{"compound": "MgV₂O₆", "space_group": "#12", "system": "+1.6% biaxial strain in (001), no Poisson relaxation", "method": "PET-MAD-S 1.6+D3(BJ) (machine-learned potential)", "energy relative to the unstrained structure [meV atom⁻¹]": 2.557, "average in-plane stress (σxx + σyy)/2 (tensile > 0) [GPa]": 1.990}
{"compound": "ordered Sn₀.₃₇₅Ge₀.₆₂₅", "space_group": "#8", "system": "(001) in-plane biaxial strain of +2%", "method": "HSE06", "energy relative to the unstrained structure [meV atom⁻¹]": 7.700, "average in-plane stress (σxx + σyy)/2 (tensile > 0) [GPa]": 2.208}
{"compound": "Hf2N2S", "space_group": "Immm", "system": "-3.6% uniaxial strain along [010]", "method": "PBEsol", "remark": "doubtful", "energy relative to the unstrained structure [meV atom⁻¹]": 16.17}
{"compound": "wurtzite CdS", "space_group": "P63mc", "system": "-1.5% uniaxial strain along [1-100]", "method": "r²SCAN", "energy relative to the unstrained structure [meV atom⁻¹]": 0.850, "uniaxial stress (tension positive) [GPa]": -0.697}